Calculated properties

formula & space group & system & functional & remark & result \\
\hline
β-Si$_3$N$_4$(0001) functionalized with 6.0 NH$_2$ and 6.0 NH per square nanometer & - & reaction N-H* + SiH2(NHtBu)2 → N-SiH(NHtBu)2* + H2 (first ligand exchange), 1.50 nm² cell & transition-state theory on HSE06-D3(BJ)//r²SCAN+rVV10 & r2SCAN+rVV10 missed its lab check on barriers; a higher saddle may lie on the way & log10 surface reaction rate constant (s⁻¹, from the adsorbed state, 100 °C) -4.3; log10 surface reaction rate constant (s⁻¹, from the adsorbed state, 200 °C) -0.8; log10 surface reaction rate constant (s⁻¹, from the adsorbed state, 300 °C) 1.4; log10 surface reaction rate constant (s⁻¹, from the adsorbed state, 400 °C) 3.0 \\
wurtzite zinc oxide & P6$_3$mc & P$_\text{O}$ center, charge -1, no free-carrier scattering, 1e20 defects/cm³ & r²SCAN + T-matrix and Boltzmann transport & this method missed its lab check on dopants that give free carriers; the defect's scattering is probably a little low; the change in the bonds probably reaches beyond the atoms calculated; the longest shear waves are probably too slow & average phonon-defect scattering rate at 0.5 THz due to force-constant changes only 0.035 ns⁻¹; average phonon-defect scattering rate at 1 THz due to force-constant changes only 0.56 ns⁻¹ \\